First-principles data

At the MACE-MPA-0 (machine-learned potential) level, Pt_{Ru} in LaRu2Al2B (P4/mmm, #123) (1 in every 8 substituted) shows an energy of substitution of -0.49 eV. At the MACE-MPA-0 (machine-learned potential) level, a neutral Zn-on-Mg antisite in MgZnO2 (P3m1) (36-atom cell, from the pure elements) shows an E_f of 2.39 eV. At the r²SCAN level, a (110) slab of rhodium triantimonide (RhSb3) (Im-3, #204) (9.8 Å thick film) shows a theoretical energy gap of 0.00 eV. According to revTPSS, In2AlP3 (P-3m1, #164) has a D(E) averaged from about 0.4 eV below to about 0.4 eV above E_F of 0.409 states/eV per atom. At the PBE+D3(BJ) level, a sheet of Ti3SnS8 (P-3m1) (2 layers) shows a work function of 6.12 eV. At the PBE0@PBE level, the (010) surface of In2Al2PAs3 (Cm) (10.3 Å film) shows a theoretical energy gap of 2.13 eV. At the r²SCAN level, a (311) slab of delta′-LiAl3 (Pm-3m, #221) (12.1 Å thick film) shows a specific surface energy of 1.02 J/m^2. At the HSE06@PBE level, table salt (NaCl) shows a theoretical minimum vertical band gap of 6.494 eV. As measured, NaCl (Fm-3m) has a band gap of 8.75 eV. At the MACE-MPA-0 (machine-learned potential) level, the (100) surface of RuIr6 (C2/m) (12.7 Å film) shows a specific surface energy of 3.07 J/m^2. According to r²SCAN, a (110) slab of zinc-blende aluminum nitride (13.8 Å thick film) has an electron affinity of 2.49 eV. Experiment gives AlN (wurtzite, P63mc) an electron affinity of 1.9 eV (298 K). According to HSEsol, a neutral Al vacancy (next to 1 As and 3 P) in Ga3Al3P5As (P1) (24-atom cell) has a theoretical max. energy gap near E_F of 1.128 eV and a theoretical gap between the highest occupied and lowest unoccupied levels of 0.000 eV. According to PBE+D3(BJ), a sheet of ZrTi3N4Cl4 (Cmm2, #35) (layer count 1) (remark: doubtful) has an ionization potential of 6.60 eV.